Calculated properties

[PBEsol+D3(BJ)] chalcopyrite silver aluminum telluride, (110) surface, 8.8 Å film: electron affinity (EA) = 3.83 eV